First-principles data

trigonal Mg2ZnO3 (#164), +2.4% biaxial strain in the (0001) plane, other dimensions held
functional: DFT-LDA
directionally averaged hole effective mass (harmonic mean): 1.097 m0
energy difference ΔE with respect to the unstrained lattice: 13.59 meV per atom
average in-plane normal stress (+ tensile, − compressive): 9.812 GPa